Relaxed structures from a DFT study of the reaction O-H* + O-AlMe2* → (O)2AlMe* + CH4 (later ligand exchange; following O-H* + AlMe3 → O-AlMe2* + CH4; the grafted Al is bonded to one O and one OH of the surface) on hydroxylated monoclinic HfO2(-111), with 2.3 terminal OH and 2.3 bridging OH per nm²

They can include metastable forms, forms that only their symmetry keeps from distorting, and reference structures, such as a clean host or a free molecule. Many lattices were held, and may come from another functional. Learned potentials proposed many of the starting structures, and made any amorphous part.

A slab (1 Al, 1 C, 13 H, 36 Hf and 78 O atoms), relaxed in r2SCAN+rVV10 with the first 45 atoms held:
129
Lattice="11.8704 0 0 -4.9449 11.0328 0 0 0 27.5" pbc="T T F"
H 5.751 0.775 6.004
H 0.148 4.439 6
H 6.411 8.122 6.001
O 6.536 0.742 6.556
O 0.933 4.409 6.553
O 7.196 8.091 6.554
H 7.313 2.317 6.789
H 1.708 5.995 6.787
H -3.897 9.674 6.787
O 7.827 3.063 7.194
O 2.221 6.74 7.193
O -3.384 10.418 7.194
O 10.59 0.437 7.717
O 4.985 4.115 7.717
O -0.62 7.793 7.717
O 4.18 0.523 7.891
O -1.425 4.201 7.891
O 4.84 7.878 7.891
O 1.743 1.992 8.309
Hf 9.5 2.307 8.263
O 8.008 5.67 8.308
Hf 3.895 5.984 8.263
O 2.403 9.348 8.307
Hf -1.71 9.662 8.263
Hf 6.26 0.164 8.485
O 8.253 0.694 8.528
Hf 3.756 2.563 8.468
Hf 0.655 3.841 8.484
O 2.648 4.372 8.528
Hf -1.849 6.241 8.467
Hf 6.92 7.519 8.484
O -2.957 8.05 8.527
Hf 4.416 9.918 8.467
Hf 0.508 0.409 8.787
Hf 6.774 4.087 8.787
Hf 1.168 7.764 8.787
O 5.817 2.116 9.188
O 0.213 5.793 9.187
O 6.478 9.47 9.187
O -0.556 2.245 9.378
O 5.71 5.923 9.378
O 0.104 9.6 9.378
O 8.502 3.201 9.728
O 2.897 6.879 9.728
O -2.708 10.556 9.728
O 3.702 2.762 10.437
O -1.916 6.419 10.431
O 4.359 10.133 10.434
O 6.622 0.168 10.798
O 1.002 3.826 10.778
O 7.257 7.495 10.772
O 0.199 0.303 10.92
O 6.464 3.969 10.929
O 0.869 7.646 10.945
Hf 5.494 1.986 11.301
Hf -0.127 5.663 11.303
Hf 6.148 9.328 11.29
Hf -0.26 2.265 11.515
Hf 5.985 5.951 11.532
Hf 0.404 9.637 11.543
O 4.235 0.414 11.619
O 4.875 7.762 11.617
O 9.628 1.696 11.691
Hf 8.52 3.51 11.749
O -1.368 4.079 11.655
O 3.999 5.352 11.67
O -1.569 9.039 11.664
Hf -2.695 10.843 11.748
Hf 2.9 7.16 11.765
Hf 8.366 0.121 11.997
Hf 2.741 3.783 11.987
Hf -2.855 7.494 11.96
O 1.77 1.788 12.335
O 8.003 5.466 12.338
O 2.447 9.144 12.348
O -3.971 9.321 12.447
O 7.265 1.991 12.531
O 1.599 5.604 12.537
O 4.529 3.006 12.845
O -1.074 6.678 12.845
O 5.213 10.374 12.833
O -0.265 2.426 13.578
O 5.943 6.188 13.569
O 0.417 9.902 13.561
O 3.165 7.177 13.933
O -2.406 10.88 13.918
O -3.215 7.364 14
O 2.373 3.625 14.083
O 8.856 3.648 14.054
O 3.087 11.005 14.087
Hf 1.518 1.621 14.507
Hf 7.659 5.405 14.498
Hf 2.126 9.018 14.506
O 5.606 1.391 14.718
O 6.224 8.721 14.679
Hf 7.58 1.939 14.816
Hf 4.48 3.209 14.808
Hf 1.921 5.579 14.805
Hf -1.166 6.953 14.822
Hf 5.15 10.52 14.801
O -0.204 5.062 14.868
Hf -3.645 9.25 14.875
O 0.237 0.062 15.044
Hf -1.189 3.289 15.022
O 6.484 3.759 14.966
O 0.88 7.423 14.99
Hf -0.586 10.818 15.024
Hf 4.996 7.12 15.068
O -1.479 8.934 15.305
O 9.645 1.518 15.417
O 3.98 5.22 15.391
O 3.288 1.647 15.578
O 3.916 8.993 15.58
O 9.21 5.852 15.914
O 0.479 2.644 16.104
O 6.606 6.332 16.078
O 1.085 10.058 16.088
H 0.969 3.425 16.5
H 1.594 10.806 16.5
O 7.275 1.369 16.737
O 1.647 4.948 16.721
O -3.718 8.534 16.663
Al 8.051 6.841 17.054
H 8.045 1.325 17.313
H 2.437 4.906 17.268
C 8.174 6.229 18.895
H 8.727 5.288 18.986
H 7.185 6.057 19.335
H 8.68 6.962 19.531

A slab (1 Al, 1 C, 13 H, 36 Hf and 78 O atoms), relaxed in r2SCAN+rVV10 with the first 45 atoms held:
129
Lattice="11.8704 0 0 -4.9449 11.0328 0 0 0 27.5" pbc="T T F"
H 5.751 0.775 6.004
H 0.148 4.439 6
H 6.411 8.122 6.001
O 6.536 0.742 6.556
O 0.933 4.409 6.553
O 7.196 8.091 6.554
H 7.313 2.317 6.789
H 1.708 5.995 6.787
H -3.897 9.674 6.787
O 7.827 3.063 7.194
O 2.221 6.74 7.193
O -3.384 10.418 7.194
O 10.59 0.437 7.717
O 4.985 4.115 7.717
O -0.62 7.793 7.717
O 4.18 0.523 7.891
O -1.425 4.201 7.891
O 4.84 7.878 7.891
O 1.743 1.992 8.309
Hf 9.5 2.307 8.263
O 8.008 5.67 8.308
Hf 3.895 5.984 8.263
O 2.403 9.348 8.307
Hf -1.71 9.662 8.263
Hf 6.26 0.164 8.485
O 8.253 0.694 8.528
Hf 3.756 2.563 8.468
Hf 0.655 3.841 8.484
O 2.648 4.372 8.528
Hf -1.849 6.241 8.467
Hf 6.92 7.519 8.484
O -2.957 8.05 8.527
Hf 4.416 9.918 8.467
Hf 0.508 0.409 8.787
Hf 6.774 4.087 8.787
Hf 1.168 7.764 8.787
O 5.817 2.116 9.188
O 0.213 5.793 9.187
O 6.478 9.47 9.187
O -0.556 2.245 9.378
O 5.71 5.923 9.378
O 0.104 9.6 9.378
O 8.502 3.201 9.728
O 2.897 6.879 9.728
O -2.708 10.556 9.728
O 3.706 2.782 10.431
O -1.912 6.451 10.436
O 4.377 10.142 10.441
O 6.623 0.153 10.785
O 1.003 3.829 10.774
O 7.279 7.51 10.782
O 0.204 0.294 10.944
O 6.476 3.983 10.937
O 0.863 7.656 10.937
Hf 5.494 1.98 11.291
Hf -0.121 5.656 11.289
Hf 6.159 9.331 11.293
Hf -0.268 2.281 11.543
Hf 6.002 5.962 11.535
Hf 0.391 9.642 11.534
O 4.217 0.418 11.572
O -1.386 4.089 11.607
O 4.88 7.768 11.575
O 9.633 1.674 11.711
O 4.028 5.363 11.695
Hf 2.904 7.172 11.743
O -1.588 9.045 11.698
Hf 8.508 3.505 11.766
Hf -2.703 10.853 11.753
Hf 8.364 0.111 11.994
Hf 2.752 3.798 11.975
Hf -2.855 7.475 12.001
O 1.765 1.807 12.338
O 2.442 9.148 12.34
O 8.017 5.483 12.378
O 7.239 1.956 12.499
O 1.624 5.621 12.487
O -3.983 9.302 12.529
O 4.542 3.001 12.836
O -1.07 6.676 12.842
O 5.217 10.275 12.898
O 0.441 9.989 13.538
O -0.27 2.556 13.572
O 5.999 6.329 13.563
O 8.807 3.531 13.93
O 3.173 7.18 13.894
O -2.37 10.94 13.91
O 8.046 0.007 14.083
O 2.434 3.668 14.074
O -3.181 7.36 14.109
Hf 1.475 1.705 14.501
Hf 2.119 9.049 14.483
Hf 7.716 5.415 14.572
O 5.614 1.431 14.728
O -0.016 5.071 14.718
Hf 7.603 1.951 14.788
Hf 4.496 3.216 14.8
Hf 1.956 5.605 14.786
Hf -1.112 6.896 14.806
Hf -3.485 9.33 14.833
Hf 5.158 10.594 14.844
O 0.257 0.102 14.93
Hf -1.261 3.479 15.035
O 6.497 3.8 14.975
Hf 4.934 7.085 15.026
O 0.906 7.452 14.978
Hf -0.562 10.867 15.025
O 6.296 8.765 15.209
O -1.416 8.944 15.213
O 9.68 1.566 15.411
O 4.042 5.257 15.409
O 3.901 9.009 15.495
O 3.279 1.686 15.573
O -2.337 5.341 15.579
O 0.421 2.719 16.09
O 6.681 6.414 16.091
O 1.101 10.091 16.079
H 0.934 3.468 16.501
H 1.621 10.835 16.487
O 7.311 1.374 16.718
O 1.684 5.019 16.714
O -3.511 8.87 16.741
Al 6.888 8.018 16.881
H 8.086 1.348 17.287
H 2.457 4.993 17.285
H 4.58 7.801 18.075
C 5.57 8.219 18.303
H 5.406 9.27 18.566
H 5.909 7.71 19.212

A slab (1 Al, 1 C, 13 H, 36 Hf and 78 O atoms), relaxed in r2SCAN+rVV10 with the first 45 atoms held:
129
Lattice="11.8704 0 0 -4.9449 11.0328 0 0 0 27.5" pbc="T T F"
H 5.751 0.775 6.004
H 0.148 4.439 6
H 6.411 8.122 6.001
O 6.536 0.742 6.556
O 0.933 4.409 6.553
O 7.196 8.091 6.554
H 7.313 2.317 6.789
H 1.708 5.995 6.787
H -3.897 9.674 6.787
O 7.827 3.063 7.194
O 2.221 6.74 7.193
O -3.384 10.418 7.194
O 10.59 0.437 7.717
O 4.985 4.115 7.717
O -0.62 7.793 7.717
O 4.18 0.523 7.891
O -1.425 4.201 7.891
O 4.84 7.878 7.891
O 1.743 1.992 8.309
Hf 9.5 2.307 8.263
O 8.008 5.67 8.308
Hf 3.895 5.984 8.263
O 2.403 9.348 8.307
Hf -1.71 9.662 8.263
Hf 6.26 0.164 8.485
O 8.253 0.694 8.528
Hf 3.756 2.563 8.468
Hf 0.655 3.841 8.484
O 2.648 4.372 8.528
Hf -1.849 6.241 8.467
Hf 6.92 7.519 8.484
O -2.957 8.05 8.527
Hf 4.416 9.918 8.467
Hf 0.508 0.409 8.787
Hf 6.774 4.087 8.787
Hf 1.168 7.764 8.787
O 5.817 2.116 9.188
O 0.213 5.793 9.187
O 6.478 9.47 9.187
O -0.556 2.245 9.378
O 5.71 5.923 9.378
O 0.104 9.6 9.378
O 8.502 3.201 9.728
O 2.897 6.879 9.728
O -2.708 10.556 9.728
O 3.706 2.782 10.431
O -1.912 6.452 10.436
O 4.376 10.142 10.44
O 6.623 0.153 10.785
O 1.002 3.829 10.774
O 7.279 7.51 10.782
O 0.204 0.294 10.944
O 6.476 3.983 10.938
O 0.863 7.656 10.937
Hf 5.494 1.98 11.291
Hf -0.122 5.657 11.29
Hf 6.159 9.331 11.293
Hf -0.268 2.281 11.543
Hf 6.002 5.962 11.535
Hf 0.391 9.642 11.534
O 4.217 0.418 11.573
O -1.386 4.089 11.607
O 4.88 7.768 11.575
O 9.633 1.674 11.712
O 4.028 5.363 11.696
Hf 2.904 7.172 11.743
O -1.588 9.045 11.698
Hf 8.508 3.506 11.766
Hf -2.703 10.853 11.754
Hf 8.364 0.111 11.994
Hf 2.752 3.798 11.975
Hf -2.856 7.475 12.002
O 1.765 1.807 12.339
O 2.441 9.149 12.34
O 8.017 5.484 12.378
O 7.239 1.957 12.499
O 1.623 5.621 12.488
O -3.984 9.302 12.53
O 4.542 3 12.837
O -1.07 6.676 12.842
O 5.216 10.275 12.897
O 0.439 9.987 13.538
O -0.27 2.557 13.572
O 5.998 6.328 13.564
O 8.806 3.531 13.93
O 3.173 7.18 13.894
O -2.371 10.939 13.91
O 8.045 0.007 14.082
O 2.434 3.667 14.074
O -3.181 7.361 14.11
Hf 1.474 1.705 14.501
Hf 2.118 9.049 14.484
Hf 7.715 5.415 14.572
O 5.614 1.43 14.728
O -0.017 5.071 14.719
Hf 7.602 1.951 14.788
Hf 4.496 3.215 14.8
Hf 1.956 5.605 14.785
Hf -1.113 6.896 14.807
Hf -3.487 9.33 14.835
Hf 5.157 10.594 14.843
O 0.256 0.102 14.93
Hf -1.261 3.479 15.035
O 6.497 3.8 14.976
Hf 4.932 7.084 15.026
O 0.905 7.452 14.98
Hf -0.563 10.866 15.026
O 6.295 8.764 15.207
O -1.419 8.944 15.22
O 9.679 1.566 15.411
O 4.041 5.257 15.41
O 3.9 9.01 15.495
O 3.279 1.685 15.573
O -2.337 5.34 15.579
O 0.42 2.719 16.09
O 6.681 6.414 16.091
O 1.101 10.092 16.079
H 0.933 3.469 16.5
H 1.621 10.837 16.486
O 7.311 1.372 16.718
O 1.683 5.018 16.713
O -3.519 8.875 16.745
Al 6.882 8.018 16.88
H 8.087 1.346 17.286
H 2.458 4.99 17.282
H 4.563 7.774 18.04
C 5.544 8.202 18.287
H 5.363 9.249 18.555
H 5.874 7.691 19.199
